First-principles data

Formula  Symmetry  Functional  Result
BaNi4Si12  Im-3  r2SCAN  intraband plasma frequency 3.19 eV; Fermi velocity v_F (rms) 4.09 ×10⁵ m/s; bulk resistivity × electron mean free path 21.7 ×10⁻¹⁶ Ω m²
Ti6InAl  P-6m2  r2SCAN  intraband plasma frequency 1.60 eV; Fermi velocity v_F (rms) 2.02 ×10⁵ m/s; bulk resistivity × electron mean free path 42.6 ×10⁻¹⁶ Ω m²; plasma frequency along the direction where it is lowest 1.52 eV; maximum plasma energy ħω_p 1.76 eV; resistivity scaling figure of merit ρλ for the best axis 36.2 ×10⁻¹⁶ Ω m²
YbB2C  P42/mbc  r2SCAN  intraband plasma frequency 1.17 eV; Fermi velocity v_F (rms) 1.34 ×10⁵ m/s; bulk resistivity × electron mean free path 54.5 ×10⁻¹⁶ Ω m²; plasma frequency along the direction where it is lowest 0.94 eV; maximum plasma energy ħω_p 1.28 eV; resistivity scaling figure of merit ρλ for the best axis 50.5 ×10⁻¹⁶ Ω m²
HfZn11Al  C2/m  r2SCAN  intraband plasma frequency 4.80 eV; Fermi velocity v_F (rms) 7.65 ×10⁵ m/s; bulk resistivity × electron mean free path 18.8 ×10⁻¹⁶ Ω m²; plasma frequency along the direction where it is lowest 4.45 eV; maximum plasma energy ħω_p 5.27 eV; resistivity scaling figure of merit ρλ for the best axis 15.5 ×10⁻¹⁶ Ω m²
YTaGe  I4/mmm  r2SCAN  intraband plasma frequency 3.39 eV; Fermi velocity v_F (rms) 4.13 ×10⁵ m/s; bulk resistivity × electron mean free path 19.5 ×10⁻¹⁶ Ω m²; plasma frequency along the direction where it is lowest 1.77 eV; maximum plasma energy ħω_p 3.96 eV; resistivity scaling figure of merit ρλ for the best axis 14.8 ×10⁻¹⁶ Ω m²
RhSn3  Cmce  r2SCAN  intraband plasma frequency 3.81 eV; Fermi velocity v_F (rms) 6.33 ×10⁵ m/s; bulk resistivity × electron mean free path 23.5 ×10⁻¹⁶ Ω m²; plasma frequency along the direction where it is lowest 2.40 eV; maximum plasma energy ħω_p 4.42 eV; resistivity scaling figure of merit ρλ for the best axis 18.2 ×10⁻¹⁶ Ω m²
filled skutterudite YbFe4P12  -  r2SCAN  intraband plasma frequency 1.35 eV; Fermi velocity v_F (rms) 1.80 ×10⁵ m/s; bulk resistivity × electron mean free path 59.4 ×10⁻¹⁶ Ω m²; spin polarization P of the electric current 18 %
TaVB4  Immm  r2SCAN  intraband plasma frequency 4.72 eV; Fermi velocity v_F (rms) 5.39 ×10⁵ m/s; bulk resistivity × electron mean free path 12.7 ×10⁻¹⁶ Ω m²; plasma frequency along the direction where it is lowest 4.27 eV; maximum plasma energy ħω_p 5.06 eV; resistivity scaling figure of merit ρλ for the best axis 11.3 ×10⁻¹⁶ Ω m²
Zr6RhAu  Pm-3  r2SCAN  intraband plasma frequency 3.72 eV; Fermi velocity v_F (rms) 2.88 ×10⁵ m/s; bulk resistivity × electron mean free path 11.3 ×10⁻¹⁶ Ω m²
SrRhPtGe2  I-4m2  r2SCAN  intraband plasma frequency 3.91 eV; Fermi velocity v_F (rms) 4.00 ×10⁵ m/s; bulk resistivity × electron mean free path 15.0 ×10⁻¹⁶ Ω m²; plasma frequency along the direction where it is lowest 3.79 eV; maximum plasma energy ħω_p 4.15 eV; resistivity scaling figure of merit ρλ for the best axis 14.2 ×10⁻¹⁶ Ω m²
SrNiP  P63/mmc  r2SCAN  intraband plasma frequency 4.36 eV; Fermi velocity v_F (rms) 4.51 ×10⁵ m/s; bulk resistivity × electron mean free path 14.2 ×10⁻¹⁶ Ω m²; plasma frequency along the direction where it is lowest 0.85 eV; maximum plasma energy ħω_p 5.31 eV; resistivity scaling figure of merit ρλ for the best axis 9.72 ×10⁻¹⁶ Ω m²
Pt2Ag13  P-1  r2SCAN  intraband plasma frequency 6.18 eV; Fermi velocity v_F (rms) 9.72 ×10⁵ m/s; bulk resistivity × electron mean free path 13.2 ×10⁻¹⁶ Ω m²; plasma frequency along the direction where it is lowest 5.64 eV; maximum plasma energy ħω_p 6.73 eV; resistivity scaling figure of merit ρλ for the best axis 11.5 ×10⁻¹⁶ Ω m²
VNi4P16  C2/c  r2SCAN  intraband plasma frequency 1.68 eV; Fermi velocity v_F (rms) 2.32 ×10⁵ m/s; bulk resistivity × electron mean free path 44.2 ×10⁻¹⁶ Ω m²; plasma frequency along the direction where it is lowest 1.20 eV; maximum plasma energy ħω_p 2.01 eV; resistivity scaling figure of merit ρλ for the best axis 33.6 ×10⁻¹⁶ Ω m²
La11Au4In9  Cmmm  r2SCAN  intraband plasma frequency 2.27 eV; Fermi velocity v_F (rms) 2.90 ×10⁵ m/s; bulk resistivity × electron mean free path 29.9 ×10⁻¹⁶ Ω m²; plasma frequency along the direction where it is lowest 1.66 eV; maximum plasma energy ħω_p 3.04 eV; resistivity scaling figure of merit ρλ for the best axis 16.5 ×10⁻¹⁶ Ω m²
Cu4ZnS4  I-42m  r2SCAN  intraband plasma frequency 4.11 eV; Fermi velocity v_F (rms) 4.48 ×10⁵ m/s; bulk resistivity × electron mean free path 14.0 ×10⁻¹⁶ Ω m²; plasma frequency along the direction where it is lowest 4.08 eV; maximum plasma energy ħω_p 4.13 eV; resistivity scaling figure of merit ρλ for the best axis 13.8 ×10⁻¹⁶ Ω m²
La2Ni5Pt5  Pmmm  r2SCAN  intraband plasma frequency 3.94 eV; Fermi velocity v_F (rms) 3.87 ×10⁵ m/s; bulk resistivity × electron mean free path 14.2 ×10⁻¹⁶ Ω m²; plasma frequency along the direction where it is lowest 3.21 eV; maximum plasma energy ħω_p 4.81 eV; resistivity scaling figure of merit ρλ for the best axis 9.85 ×10⁻¹⁶ Ω m²
La2Pd3Au  Fmmm  r2SCAN  intraband plasma frequency 3.54 eV; Fermi velocity v_F (rms) 4.80 ×10⁵ m/s; bulk resistivity × electron mean free path 20.1 ×10⁻¹⁶ Ω m²; plasma frequency along the direction where it is lowest 3.15 eV; maximum plasma energy ħω_p 3.83 eV; resistivity scaling figure of merit ρλ for the best axis 15.9 ×10⁻¹⁶ Ω m²
La2AgZn3Ge4  P-4m2  r2SCAN  intraband plasma frequency 4.43 eV; Fermi velocity v_F (rms) 9.81 ×10⁵ m/s; bulk resistivity × electron mean free path 26.8 ×10⁻¹⁶ Ω m²; plasma frequency along the direction where it is lowest 1.63 eV; maximum plasma energy ħω_p 5.30 eV; resistivity scaling figure of merit ρλ for the best axis 19.3 ×10⁻¹⁶ Ω m²
Sr3Zn7Ga4  C2/m  r2SCAN  intraband plasma frequency 4.16 eV; Fermi velocity v_F (rms) 6.26 ×10⁵ m/s; bulk resistivity × electron mean free path 18.7 ×10⁻¹⁶ Ω m²; plasma frequency along the direction where it is lowest 3.78 eV; maximum plasma energy ħω_p 4.75 eV; resistivity scaling figure of merit ρλ for the best axis 14.2 ×10⁻¹⁶ Ω m²
ZrNb3S6  P6322  r2SCAN  intraband plasma frequency 0.46 eV; Fermi velocity v_F (rms) 1.51 ×10⁵ m/s; bulk resistivity × electron mean free path 365 ×10⁻¹⁶ Ω m²; plasma frequency along the direction where it is lowest 0.40 eV; maximum plasma energy ħω_p 0.56 eV; resistivity scaling figure of merit ρλ for the best axis 261 ×10⁻¹⁶ Ω m²
LaPd4In6  I-42m  r2SCAN  intraband plasma frequency 2.93 eV; Fermi velocity v_F (rms) 4.67 ×10⁵ m/s; bulk resistivity × electron mean free path 29.1 ×10⁻¹⁶ Ω m²; plasma frequency along the direction where it is lowest 2.53 eV; maximum plasma energy ħω_p 3.11 eV; resistivity scaling figure of merit ρλ for the best axis 26.2 ×10⁻¹⁶ Ω m²
YMgCu4  F-43m  r2SCAN  intraband plasma frequency 4.65 eV; Fermi velocity v_F (rms) 5.66 ×10⁵ m/s; bulk resistivity × electron mean free path 13.2 ×10⁻¹⁶ Ω m²
V3Mn  Pm-3n  r2SCAN  intraband plasma frequency 3.45 eV; Fermi velocity v_F (rms) 2.23 ×10⁵ m/s; bulk resistivity × electron mean free path 11.2 ×10⁻¹⁶ Ω m²; spin polarization P of the electric current 30 %
La2ON  R-3m  r2SCAN  intraband plasma frequency 5.08 eV; Fermi velocity v_F (rms) 7.75 ×10⁵ m/s; bulk resistivity × electron mean free path 15.2 ×10⁻¹⁶ Ω m²; plasma frequency along the direction where it is lowest 5.00 eV; maximum plasma energy ħω_p 5.25 eV; resistivity scaling figure of merit ρλ for the best axis 14.0 ×10⁻¹⁶ Ω m²